Calculated properties

Si₀.₅Ge₀.₅(100)(2×1) with two Cl per dimer (one on each atom), etch step (*Ge)GeCl3 + HCl(g) → *GeH + GeCl4(g) (HCl breaking the last Ge-Ge back bond; once the site has reacted with 2 Cl2), Ge site with initial bond lengths Ge–Cl 2.17, 2.17, 2.18 Å and Ge–Ge 2.57 Å, 2.57 Å bond cleaved, 1.22 nm² cell
functional: rev-vdW-DF2//r²SCAN+rVV10
remark: not checked against measurements; includes the strain of a crowded layer; may include the relief of strain in an etched pit; one random arrangement of the alloy
E(separated products) − E(separated reactants): -1.22 eV
relative energy of the adsorbed product state (separated reactants = 0): -1.53 eV
desorption energy of the gas-phase product: 0.31 eV

cleavage of the Si–O bond in Si(OH)F₂-OH by aqueous HF, 3 added explicit waters, c(etchant) = 1 mol/L, along the associative path
functional: ωB97M-V/C-PCM//B3LYP-D4
remark: this method missed its lab check; in ωB97M-V/SMD it lies below a neighboring minimum, so is no barrier from that side
Gibbs free energy of the second transition state (H transfer) relative to the separated reactants at 25 °C: 19.1 kJ mol⁻¹

the reaction Al(CH3CH(CH2)CH3)2* + Ni(tmeda)Cl2* → Al(CH3CH(CH2)CH3)2Cl* + Ni(tmeda)Cl* on Al/Ni-terminated NiAl(110), tmeda: tetramethylethylenediamine
functional: optB88-vdW//rev-vdW-DF2
remark: this method puts whole depositions too far uphill
reaction energy E_rxn, non-interacting separate adsorbates: -1.13 eV

HCHO(ads) → HCO(ads) + H(ads) on Rh(111) at a Cl precoverage of 6.0 nm⁻², periodic surface cell of 1.01 square nanometres
functional: r²SCAN+rVV10//rev-vdW-DF2
remark: the same calculation in rev-vdW-DF2 missed its lab check on clean surfaces' barriers; any barrier to entering the layer is left out; the slab's lower magnetic state isn't used
E_TS relative to the gas-phase reactant: -0.67 eV

RuTi in Pm3̄m, No. 221, vacancy-mediated potassium diffusion, substitutional on the Ru site, paired with V_Ru
functional: PBEsol on r²SCAN geometries
remark: the same calculation in r2SCAN missed its lab check
activation energy of diffusion at a fixed vacancy concentration: 3.50 eV

bare (100) facet of TiN, band of the antisymmetric Ti-N stretch of N bonded to Mo and five Ti (mixed with the N-Mo stretch of Mo bonded to Cl, N and two O; the higher in wavenumber of 2 such; one mode per cell) at the reacting site after the step MoO2Cl2 → MoO2Cl* + Cl*, slab model with a cell area of 1.2 nm²
functional: r²SCAN+rVV10
remark: the product may have lower forms
average bond length for the stretching mode: 2.114 angstrom
longitudinal interatomic force constant (Cartesian IFC) of the bond: 3.4 eV/Å²
relative weight of the specified vibration in the band: 48 %

rock salt GaN with Cr on 8.33% of the cation sites, stress-free, one quasi-random Ga44Cr4N48 cell
functional: r²SCAN
remark: the same calculation in r2SCAN+rVV10 missed its lab check; an electronic state is unsure
ΔE relative to wurtzite: 735.9 meV per formula unit

Ta(NtBu)(NEt2)3 adsorbed on chlorinated rutile TiO2(110), with 2.6 terminal Cl and 2.6 bridging Cl per nm², not dissociated, surface concentration 0.44E14 cm-2
functional: r²SCAN+rVV10
remark: not checked against measurements; the gap nearly closes, so it's sensitive to the cell and method; depends on the slab's thickness
E_slab+ads − E_slab − E_ads,free: -1.53 eV